Calculated properties

| crystal | system | functional | remark | median lowest-site insertion energy E_ins (5 cells, free-gas reference, negative = bound) [eV] |
|---|---|---|---|---|
| vitreous CaMgSi2O6 | one N2 molecule | r2SCAN on r2SCAN+rVV10 geometries | not checked against measurements; a learned potential made the glass | 0.79 |